DFT results

PET-OMAD-S (machine-learned potential) gives Rh3ReAs4 (Pm) a mean atomic volume of 15.4 Å3/atom. TPSS predicts that Ir₃Cr (No. 221) (uniaxial [111] strain of +1.5%, laterally clamped) has a mean density of states in a window of roughly ±0.2 eV centred on E_F of 0.722 states/eV per atom, a mean magnitude of the group velocity on the Fermi surface of 5.665 10⁵ m/s, a spin polarization near the Fermi level of 42.26 %, a largest atomic spin magnetic moment of 1.882 μ_B, a strain energy of 6.435 meV/atom and a uniaxial stress (tension positive) of 9.903 GPa. MACE-MPA-0 (machine-learned potential) gives ZrSrSe₃ (No. 62) (uniaxial strain ∥ [001]: -1%) a strain energy of 0.527 meV/atom and a uniaxial stress (tension positive) of -0.632 GPa. PBEsol predicts that Au₂Ni₇ (No. 189) has a lowest zone-centre optic mode frequency (negative when imaginary) of 23.59 cm⁻¹. HSE06+D3 gives C₆H₁₀O₆ (No. 5) (at a pressure of 4 GPa) a computed smallest valence-to-conduction band gap at the same k-point of 5.886 eV and an orientationally averaged effective hole mass (harmonic average) of 2.041 m_e. HSE06 predicts that TaWMo4RhIr (Pmm2) has a mean atomic volume of 15.4 Å3/atom. PET-OMat-S (machine-learned potential) gives InIr₄Mg₂Ge₃ (No. 115) a lowest zone-centre optic mode frequency (negative when imaginary) of 25.01 cm⁻¹. As measured, SnCl2 (Pnma) has a band gap of 3.9 eV. HSE06@PBE predicts that cotunnite-type SnCl2 (Pnma) (started as P21/c) has a computed E_g of 3.88 eV. PBEsol gives LaMg₅Sr₄ (No. 123) a mean atomic volume of 34.0 Å3/atom. PBEsol predicts that La3YAu4Pb4 (C2/m) (on the lattice of La3YAu4Ge4) has a computed E_g of 0.00 eV. MACE-MPA-0 (machine-learned potential) gives LiSe₈ (No. 8) (remark: doubtful: it relaxed to a cell whose proportions differ from the given one's by over 8%) a mean atomic volume of 28.6 Å3/atom. r2SCAN gives AuSr₂LiO₄ (No. 123) ((001)-plane biaxial strain: +2%) an orientationally averaged effective hole mass (harmonic average) of 1.378 m_e, a strain energy of 9.205 meV/atom and an average in-plane normal stress (+ tensile, − compressive) of 5.302 GPa. r2SCAN predicts that Hf₂ScLiO₆ (No. 146) has a mean atomic volume of 11.7 Å3/atom. PBEsol predicts that Nb₃HfSi₂Ge₂ (No. 6) (applied [001]–[010] shear of +2.4%) has a mean density of states in a window of roughly ±0.2 eV centred on E_F of 0.566 states/eV per atom, a strain energy of 3.828 meV/atom and a shear stress σ_s of 3.193 GPa. PBEsol gives TlScK₂Cl₆ (No. 146) (R3 atomic arrangement with 80% mixed pairs) a formation enthalpy of -1.88 eV/atom. MS0 predicts that TlGeBiI₆ (No. 149) has an orientationally averaged effective hole mass (harmonic average) of 0.552 m_e.